At the DFT (r2SCAN) level, a dilute solid solution of nitrogen in Nb₃HfC₄ (space group Pm3̄m, cubic) shows an E_sol(N_C) of -1.51 eV, an enthalpy of solution of N substituting for C at the solubility limit of 0.36 eV and a relaxation volume of N on the C site of -0.7 Å^3.